1. CNTi2V2 (Imm2): DFT (r2SCAN) room-temperature resistivity 33.3 μΩ·cm
2. HfNi2Si2 (I4/mmm), uniaxial strain ε = -1% along [001]: DFT-PBEsol room-temperature resistivity 12.1 μΩ·cm
3. HfMo3V2 (Cmmm): DFT-PBEsol room-temperature resistivity 13.9 μΩ·cm
4. La2CaNi2 (Cmmm): DFT-PBEsol room-temperature resistivity 43.3 μΩ·cm
5. Ba2NbO6Ti (Fm-3m), 2 GPa: DFT-PBEsol room-temperature resistivity 14.6 μΩ·cm
6. AlCa2Ge (Cmcm): DFT (r2SCAN) room-temperature resistivity 37.9 μΩ·cm
7. CaCu (R-3m): DFT (r2SCAN) room-temperature resistivity 8.6 μΩ·cm
8. Mo2RuAl3 (P63/mmc): DFT (r2SCAN) room-temperature resistivity 43.1 μΩ·cm
9. Ca4CuZn (P4/mmm): DFT (r2SCAN) room-temperature resistivity 19.6 μΩ·cm
10. OsB (I41md): DFT (r2SCAN) room-temperature resistivity 23.1 μΩ·cm
11. AgAlY (P-62m): DFT (r2SCAN) room-temperature resistivity 33.6 μΩ·cm
12. Mo5W3 (P4mm): DFT-PBEsol room-temperature resistivity 6.2 μΩ·cm